Simulation summary

Compound & Symmetry & Method & Remark & Energy of mixing from LiS and LiTe in the P-1 structure [meV/atom] \\
\hline
Li4Te3S & P1 & r2SCAN+D3(BJ)-ATM & doubtful: it includes the strain energy of another functional's geometry & 26.08 \\
ordered LiTe$_{0.5}$S$_{0.5}$ & Cm & rev-vdW-DF2 & doubtful: the cell and its end members may not have kept one structure & 39.05 \\